According to r2SCAN meta-GGA, amorphous Ge11Te49Se40 (remark: a learned potential made the glass) has a static relative permittivity of 19.4.